Simulation summary

compound, symmetry, case, method, result, observed
cubic bismuth stannate, -, -, HSE06, theoretical Eg (direct) 4.21 eV; theoretical Eg^SOC 3.37 eV, "Bi2Sn2O7 (phase not stated): optical gap = 2.79 eV (powder, direct-transition Tauc plot, UV-vis diffuse reflectance)"
AlBi7Ag8K8Cl40, P-1, -, HSEsol, theoretical Eg (direct) 3.65 eV; theoretical Eg^SOC 2.84 eV; mass density 3.56 g/cc; decomposition energy (negative if stable) 22 meV/atom, -
Cu64O, Fm-3m, no spin, r2SCAN, theoretical energy band gap 0.00 eV, -
MgGeTeO6, P-31c, -, r2SCAN+rVV10, E_form -1.86 eV/atom, -